Calculations on the (010) surface of Au7Zn2Ga2 (Imm2) (12.4 Å film) with hybrid DFT (HSE06) (remark: doubtful: it includes the strain energy of another functional's geometry) yield a surface energy γ of 0.62 J m-2.

Calculations on a (001) slab of monoclinic Ni₆AuZn₅ (P2/m) (thickness t = 18.7 Å) with r2SCAN+rVV10 (remark: doubtful: the cell's symmetry or starting geometry may have kept it from a lower structure) yield a surface energy γ of 2.04 J m-2.

Calculations on a (100) slab of monoclinic Sr₂InSn (P2₁/m) (thickness t = 6.2 Å) with hybrid DFT (HSE06) (remark: doubtful: it includes the strain energy of another functional's geometry) yield a surface energy γ of 0.65 J m-2.

With r2SCAN+D3(BJ)-ATM, we obtain for a (100) slab of tetragonal AgCd₂AlSe₄ (I-42m) (thickness t = 6.0 Å) (remark: doubtful: it includes the strain energy of another functional's geometry) a surface energy γ of 0.67 J m-2.

Calculations on the (100) surface of Tl2HgSnTe4 (I-42m) (12.6 Å film) with WC (remark: doubtful: it includes the strain energy of another functional's geometry) yield a surface energy γ of 0.18 J m-2.

Calculations on the (110) surface of AuO (I41/a) (7.2 Å film) with WC (remark: doubtful: it includes the strain energy of another functional's geometry) yield a surface energy γ of 1.07 J m-2.

With HSE12, we obtain for the (11-20) surface of HfTi3C2N2 (R3m) (6.1 Å film) (remark: doubtful: it includes the strain energy of another functional's geometry) a surface energy γ of 3.40 J m-2.

Calculations on a (100) slab of tetragonal RbLiCl₂ (P4/nmm) (thickness t = 9.4 Å) with HSE12s (remark: doubtful: it includes the strain energy of another functional's geometry) yield a surface energy γ of 0.19 J m-2.